Computed values

We ran B2GP-PLYP-D3(BJ)//ωB97X-D3(BJ) on the gas-phase dissociative ionization e⁻ + Ti(NEtMe) → Ti + NEtMe⁺ (rearranged) + 2 e⁻ (remark: not checked against measurements; a ground state's spin is unsure) and found that its thermochemical threshold at 0 K is 7.89 eV. When the Sc(NH$_{2}$)$_{2}$⁺ + NH$_{2}$ + 2e⁻ channel in electron ionization of gas-phase Sc(NH$_{2}$)$_{3}$ is calculated with ωB97M-V//ωB97X-D3(BJ) (remark: not checked against measurements), the thermochemical threshold at 0 K is 10.10 eV. When the gas-phase ion-pair formation e⁻ + RhCp(C2Me2)(CO) → RhCp(C2Me2)⁻ + CO⁺ + e⁻ (C2Me2: 2-butyne) is calculated with ωB97M-V//ωB97X-D3(BJ) (remark: not checked against measurements), the thermochemical threshold at 0 K is 14.66 eV. When the gas-phase dissociative electron attachment e⁻ + InMe(NHMe) → In(NHMe)⁻ + CH3 is calculated with r²SCAN-D4//ωB97X-D3(BJ) (remark: not checked against measurements), the thermochemical threshold at 0 K is 0.53 eV. When gas-phase dissociative attachment (e + MoO$_{2}$Cl(NH$_{2}$) → NH$_{2}$ + MoO$_{2}$Cl⁻) is calculated with B2GP-PLYP-D3(BJ)//ωB97X-D3(BJ) (remark: not checked against measurements; a ground state's spin is unsure), the thermochemical threshold at 0 K is 1.75 eV. When the gas-phase dissociative electron attachment e⁻ + WCl5(OiPr) → WCl4(OiPr)⁻ + Cl is calculated with PBE0-D3(BJ)//ωB97X-D3(BJ) (remark: not checked against measurements), the thermochemical threshold at 0 K is -0.33 eV. When the gas-phase dissociative electron attachment e⁻ + HfCpCl → HfCl + Cp⁻ is calculated with CCSD(T)//ωB97X-D3(BJ) (remark: not checked against measurements; a ground state's spin is unsure), the thermochemical threshold at 0 K is 2.76 eV. When the gas-phase dissociative ionization e⁻ + InF3(OMe2) → InF2(OMe2) + F⁺ + 2 e⁻ is calculated with PBE0-D3(BJ)//ωB97X-D3(BJ) (remark: not checked against measurements), the thermochemical threshold at 0 K is 21.98 eV. When the gas-phase dissociative ionization e⁻ + InMe(dmp) → In(dmp)⁺ + CH3 + 2 e⁻ (dmp: 3-dimethylaminopropyl) is calculated with PBE0-D3(BJ)//ωB97X-D3(BJ) (remark: not checked against measurements), the thermochemical threshold at 0 K is 7.45 eV. When BH$_{2}$(OH$_{2}$)⁺ formation from gas-phase BH$_{3}$(OH$_{2}$) (e⁻ + BH$_{3}$(OH$_{2}$) → BH$_{2}$(OH$_{2}$)⁺ + H + 2e⁻) is calculated with ωB97M-V//ωB97X-D3(BJ) (remark: not checked against measurements), the thermochemical threshold at 0 K is 9.94 eV. When the gas-phase dissociative ionization e⁻ + NHiPr → (CH3)2CNH⁺ + H + 2 e⁻ (parent molecule: isopropylaminyl radical) is calculated with r²SCAN-D4//ωB97X-D3(BJ) (remark: not checked against measurements), the thermochemical threshold at 0 K is 9.89 eV. When the Ti(OH)⁻ + O dissociation channel of electron attachment to an isolated TiO(OH) molecule is calculated with CCSD(T)//ωB97X-D3(BJ) (remark: not checked against measurements; some of this molecule's thresholds have a large triples correction), the thermochemical threshold at 0 K is 6.23 eV. We ran r²SCAN-D4//ωB97X-D3(BJ) on the gas-phase dissociative ionization e⁻ + MgI(OH) → Mg(OH)⁺ + I + 2 e⁻ (remark: not checked against measurements) and found that its thermochemical threshold at 0 K is 10.89 eV. We ran B2GP-PLYP-D3(BJ)//ωB97X-D3(BJ) on the dissociative (e,2e) ionization of gas-phase Co(C$_{2}$H$_{4}$)$_{2}$ to C$_{2}$H$_{4}$⁺ and neutral Co(C$_{2}$H$_{4}$) (remark: not checked against measurements; a ground state's spin is unsure) and found that its thermochemical threshold at 0 K is 11.82 eV. We ran B2GP-PLYP-D3(BJ)//ωB97X-D3(BJ) on BCl(OSiH$_{3}$)⁺ formation from gas-phase BCl$_{2}$(OSiH$_{3}$) (e⁻ + BCl$_{2}$(OSiH$_{3}$) → BCl(OSiH$_{3}$)⁺ + Cl + 2e⁻) (remark: not checked against measurements) and found that its thermochemical threshold at 0 K is 11.39 eV. When the gas-phase ion-pair formation e⁻ + ZrCl(OMe)2 → ZrCl(OMe)⁺ + OCH3⁻ + e⁻ is calculated with ωB97M-V//ωB97X-D3(BJ) (remark: not checked against measurements), the thermochemical threshold at 0 K is 10.15 eV. When the gas-phase dissociative ionization e⁻ + dmbd → CH3C(CH2)CCH2⁺ + CH3 + 2 e⁻ (parent molecule: 2,3-dimethyl-1,3-butadiene) is calculated with CCSD(T)//ωB97X-D3(BJ), the thermochemical threshold at 0 K is 11.23 eV. When the gas-phase dissociative electron attachment e⁻ + SiH3(OSiMe3) → SiH2(OSiMe3) + H⁻ is calculated with B2GP-PLYP-D3(BJ)//ωB97X-D3(BJ) (remark: not checked against measurements), the thermochemical threshold at 0 K is 3.34 eV. We ran CCSD(T)//ωB97X-D3(BJ) on the gas-phase dissociative ionization e⁻ + Zn(allyl)Me → ZnMe + allyl⁺ + 2 e⁻ (remark: not checked against measurements) and found that its thermochemical threshold at 0 K is 10.70 eV. We ran PBE0-D3(BJ)//ωB97X-D3(BJ) on the fragmentation of an isolated Mn(CO)3 molecule into Mn(CO)2⁻ and CO upon electron attachment (remark: not checked against measurements; a ground state's spin is unsure) and found that its thermochemical threshold at 0 K is 0.24 eV. When the gas-phase ion-pair formation e⁻ + Mg(NMe2) → Mg⁺ + NMe2⁻ + e⁻ is calculated with ωB97M-V//ωB97X-D3(BJ) (remark: not checked against measurements), the thermochemical threshold at 0 K is 8.26 eV. We ran B2GP-PLYP-D3(BJ)//ωB97X-D3(BJ) on the gas-phase ion-pair formation e⁻ + Al(CF3)Cl → AlCl⁺ + CF3⁻ + e⁻ (remark: not checked against measurements) and found that its thermochemical threshold at 0 K is 8.73 eV. When the gas-phase DEA channel ZnCl(NC$_{4}$H$_{8}$) + e⁻ → ZnCl + NC$_{4}$H$_{8}$⁻ (ligand: pyrrolidino) is calculated with PBE0-D3(BJ)//ωB97X-D3(BJ) (remark: not checked against measurements), the thermochemical threshold at 0 K is 2.22 eV. When Mo(O)H$_{2}$⁺ formation from gas-phase MoO$_{2}$H$_{2}$ (e⁻ + MoO$_{2}$H$_{2}$ → Mo(O)H$_{2}$⁺ + O + 2e⁻) is calculated with B2GP-PLYP-D3(BJ)//ωB97X-D3(BJ) (remark: not checked against measurements), the thermochemical threshold at 0 K is 14.97 eV.